La2GaN in Cmcm, neutral N vacancy, N-rich by r2SCAN -> E_form 3.14 eV